DFT results

rev-vdW-DF2 gives TiHF3 adsorbed on Al-terminated γ-TiAl(110) a shortest bond from adsorbate Ti to surface Ti of 2.65 Å, a minimum bond length from adsorbed-species titanium to surface aluminum of 2.78 Å, a minimum bond length from adsorbed-species fluorine to surface aluminum of 1.85 Å, a minimum bond length from adsorbed-species hydrogen to surface aluminum of 1.75 Å, a maximum Ti–F bond distance in the adsorbate of 2.03 Å and a Ti-H bond length of the adsorbed species of 1.86 Å.